First-principles data

- OsSi (#221), unsupported 1.91-nm-thick nanosheet with (100) faces, made, 13-layer slab, Si-terminated on both sides: PBEsol + non-self-consistent spin-orbit coupling on rescaled r2SCAN geometries (remark: functionals differ widely on its moments; run without spin, though it may be magnetic) density of states at the Fermi level 0.421 states/(eV atom)
- TiSi2 (Cmcm), free-standing 1.14 nm thick (110) film, 20 atomic layers, both faces Si-terminated and cut 0.40 Å above the next Si layer: PBEsol on rescaled r2SCAN geometries density of states at the Fermi level 0.460 states/(eV atom)
- AlPt (#198), unsupported 1.22-nm-thick nanosheet with (100) faces, made, 10 atomic layers thick, Al/Pt termination on both sides, each cut 0.92 Å above the adjacent Al/Pt layer, ordered N adsorption on the top side at a coverage of 4.2 atoms/nm²: PBEsol on rescaled r2SCAN geometries density of states at the Fermi level (per atom of the conductor) 0.212 states/(eV atom)
- Al2Pt (#225), unsupported 0.63-nm-thick nanosheet with (110) faces, made, 3-layer slab: RPBE on rescaled r2SCAN geometries density of states at the Fermi level 0.550 states/(eV atom)
- ScAl2 (#227), freestanding [110]-oriented nanowire, 0.8 nm in diameter,, 15 atoms per unit cell, composition Al10Sc5: PBEsol on rescaled r2SCAN geometries density of states at the Fermi level 0.775 states/(eV atom)
- Al2Au (#225), freestanding [100]-oriented nanowire, 0.96 nm in diameter,, 24 atoms per unit cell, composition Al16Au8: DFT-r2SCAN density of states at the Fermi level 0.314 states/(eV atom)
- Ni3Al (Pm-3m), randomly placed Ni atoms on Al sites, 5.8 per 100 lattice sites, or 23% of the Al sites, begun with parallel moments: LDA on PBEsol geometries (remark: any ferromagnetism of this host is weak, and may not be real) density of states at the Fermi level 1.3 states/(eV atom)
- ScAl (Pm-3m), free-standing 2.87 nm thick (100) film, 17 atomic layers, both faces Al-terminated: DFT-r2SCAN density of states at the Fermi level 0.371 states/(eV atom)